Computed values

ωB97M-V//ωB97X-D3(BJ) gives gaseous Te(vinyl)Cl (name: chloro(vinyl)tellurium) (remark: not checked against measurements) an IP_vert of 8.25 eV, an adiabatic ionization energy of 8.20 eV, a vertical electron affinity of 0.51 eV, an adiabatic electron affinity of 1.63 eV and a VDE of the anion of 2.71 eV.